[HISS] F on O's site in amorphous InGaZnO4, at an O site originally bonded to Ga at 1.83 Å, In at 2.11 Å, In at 2.18 Å, In at 2.27 Å (remark: a learned potential made the glass; not checked against measurements; one site in one model; includes a lasting rearrangement of the glass): trap depth Ec − Et (-1/+1) = -0.54 eV